Computed values

We ran r2SCAN on r2SCAN+rVV10 geometries on a Wulff-shaped particle of α-PbO2-type (Pbcn) TiO2 (with water at a chemical potential of -1.5 eV from a free molecule's energy at 0 K, from bulk and surface energies alone) (remark: the same calculation in r2SCAN+rVV10 missed its lab check; probably wrong, as the bulk phases come out in the wrong order) and found that its equivalent sphere diameter above which it is more stable than the rutile (P42/mnm) phase (at that phase's density) is 32 nm.